formula	case	method	remark	migration barrier over 10 Å from the lowest-energy site [eV]
isolated Co atom dissolved in bond-switching-generated amorphous SiO2 of standard density	total charge +1, sample mean over the set of cells	DFT (r2SCAN)	not checked against measurements; the glass is a bond-switching model	0.81